DFT results

We ran optB88-vdW on a neutral Al-on-Mo antisite in MoAl12 (Im-3) (52-atom cell) and found that its density of states within about 0.4 eV of the Fermi energy is 0.307 states/eV per atom.
We ran r2SCAN on a Hf-on-Sc substitution (HfSc) in ScTa2Al4 (#139) (1-in-4 replacement) and found that its unit-cell parameter a is 6.737 Å, its c is 5.408 Å, its average of the 4 shortest interatomic distances from the doping site is 2.899 Å and its change in cell volume per atom is -0.649 %.